When dissolved Si in Ta2N [P-31m] (rich limits set by the pure elements or spontaneous vacancies, ignoring other compounds) is calculated with r2SCAN meta-GGA (remark: this method missed its lab check), the equilibrium activation energy for diffusion by the Ta vacancy mechanism, relative to its most stable site (Ta-rich limit) is 6.02 eV and the equilibrium E_a for Ta-vacancy-assisted diffusion from the ground-state site, N-rich is 3.40 eV.